DFT results

crystal	system	theory	remark	result
amorphous SiO2 after drying, with 1.4 free OH/nm² and exposed, strained Si centers	F atom (bonded to Si of the surface) of reacted BF3 (split into BF2 (on O) and F (on Si)), surface concentration Γ = 0.69 nm⁻²	HSE06 ΔSCF on r2SCAN+rVV10 geometries	not checked against measurements; one small patch, and a learned potential made the glass; the surface is metastable, as it has a lower form; other products may be lower	core-level F 1s binding-energy shift (relative to F bonded to B in gaseous BF3) -2.11 eV
a-Al2O3 (7.2 F/nm²)	F atom (bonded to Si, and to Al of the surface; F-Si 1.73 Å, F-surface Al 1.98 Å) of intact adsorbed SiF4, surface concentration Γ = 0.90 nm⁻²	HSE06 ΔSCF on r2SCAN+rVV10 geometries	not checked against measurements; one small patch, and a learned potential made the glass; the surface is metastable, as it has a lower form; at best metastable, as a reacted form is lower; a bond of the surface opens	core-level F 1s binding-energy shift (relative to F bonded to Si in gaseous SiF4) -1.20 eV